{"formula": "non-crystalline In-Ga oxide of metal composition In:Ga = 1:1", "case": "O atom (bonded to 1 In and 2 Ga; 2.96 Å from the defect) at interstitial H (charge +1; as a hydroxyl; nearest metals In at 2.4 Å, Ga at 2.4 Å, Ga at 2.5 Å, In at 2.6 Å and In at 3.8 Å)", "xc": "HSE06 on r2SCAN geometries", "remark": "such values missed their lab check; a learned potential made the glass", "quadrupole coupling C_Q of ¹⁷O [MHz]": 6.01}
{"formula": "non-crystalline InGaZnO4 formed by cooling at 270 kelvin per picosecond", "case": "O atom (bonded to 1 In and 2 Ga; 2.61 Å from the defect) at interstitial H (charge +1; as a hydroxyl; nearest metals Ga at 2.4 Å, Zn at 2.5 Å, Ga at 3.2 Å, Ga at 3.3 Å and In at 3.4 Å)", "xc": "r2SCAN", "remark": "such values missed their lab check; a learned potential made the glass", "quadrupole coupling C_Q of ¹⁷O [MHz]": 4.95, "field-gradient asymmetry η": 0.77}
{"formula": "non-crystalline Ga-Zn oxide of metal composition Ga:Zn = 2:1", "case": "O atom (bonded to 2 Ga and 1 Zn at 1.83 to 1.95 Å) (the lower in coupling of 2 such), defect-free, melt-quenched sample 5", "xc": "r2SCAN", "remark": "such values missed their lab check; a learned potential made the glass", "quadrupole coupling C_Q of ¹⁷O [MHz]": -4.35, "field-gradient asymmetry η": 0.81}
{"formula": "amorphous mixed oxide of indium, gallium and zinc in the atomic proportions 1:1:4", "case": "O atom (bonded to 2 In and 2 Zn; 2.58 Å from the defect) at an O vacancy holding one H (charge +1; as H on metal; the missing O was bonded to 1 In and 2 Zn; nearest metals Zn at 1.7 Å, Zn at 1.7 Å, Zn at 2.8 Å, In at 3.0 Å and In at 3.3 Å)", "xc": "LAK on r2SCAN geometries", "remark": "such values missed their lab check; a learned potential made the glass; includes a lasting rearrangement of the glass", "quadrupole coupling C_Q of ¹⁷O [MHz]": 1.96}